Compound, Symmetry, Method, Result
GdMoO4Cl, C2/m, r2SCAN meta-GGA, principal EFG component V_zz at the Gd site 6.67 ×10²¹ V/m²; EFG asymmetry parameter η at the Gd site 0.45; size of the Gd NMR quadrupolar coupling C_Q 205 MHz; highest pure quadrupole resonance frequency of gadolinium 106 MHz; principal EFG component V_zz at the Mo site 7.45 ×10²¹ V/m²; EFG asymmetry parameter η at the Mo site 0.14
tetragonal SnPt9Hf2, "P4/mmm, No. 123", r2SCAN meta-GGA, principal EFG component V_zz at the Sn site 2.48 ×10²¹ V/m²; EFG asymmetry parameter η at the Sn site 0.00